clean W(110), H2 adsorbed on a full inhibitor layer of (dimethylamino)trimethylsilane (bound by SiMe3(NMe2) → SiC5H14N* + ½ H2; 2.0 per nm²), 1.48 nm² cell | transition-state theory on optB88-vdW//r2SCAN+rVV10 (remark: r2SCAN+rVV10 missed its lab check on layers' densities and losses) | log10 k_des (k_des in s⁻¹) for desorption of the intact molecule at 150 °C: 11.9 | log10 k_des (k_des in s⁻¹) for desorption of the intact molecule at 250 °C: 11.8 | log10 k_des (k_des in s⁻¹) for desorption of the intact molecule at 350 °C: 11.8 | log10 k_des (k_des in s⁻¹) for desorption of the intact molecule at 450 °C: 11.7
bare Ru(0001), reaction Al(iBu)3 → Al(iBu)2* + iBu* (Al(iBu)3 = triisobutylaluminium) at a full inhibitor layer of aniline (bound by aniline → C6H6N* + ½ H2; 1.9 per nm²), 1.57 nm² cell, gas at 10 Pa | transition-state theory on r2SCAN+rVV10 (remark: not checked against measurements; an unconfirmed saddle; with estimated vibrations) | log10 of the first-order pre-exponential factor for reaction of the adsorbed species in s⁻¹ at 250 °C: 13.1 | log10(k/s⁻¹) from the adsorbed state at 250 °C: -0.7